First-principles data

Fe3RuPt4 (I4/mmm, no. 139) | MACE-MPA-0 (machine-learned potential) (remark: not the ground state; doubtful: the cell and its end members may not have kept one structure) | formation energy referenced to the P4/mmm phases of FePt and RuPt 14.32 meV per atom